Q: What does r²SCAN+rVV10 give for tetragonal Ta7S [P4/nmm]?
A: The heat of formation is -0.27 eV/atom.